Calculated properties

| crystal | symmetry | system | functional | result |
|---|---|---|---|---|
| Pd₆MnCr | No. 123 | at the lattice parameters of CrMnNi₆ | TPSS | density of states within about 0.2 eV of the Fermi level 0.751 states/eV per atom; spin polarisation near the Fermi level 54.40 %; largest spin moment on one atom 3.238 μB |
| Mn₆BGe₂ | No. 189 | under uniaxial strain of +1% in the [112̄0] direction | r²SCAN | density of states within about 0.2 eV of the Fermi level 0.475 states/eV per atom; spin polarisation near the Fermi level -38.75 %; largest spin moment on one atom 3.381 μB; energy relative to the unstrained cell 0.748 meV/atom; uniaxial stress, positive in tension 1.925 GPa |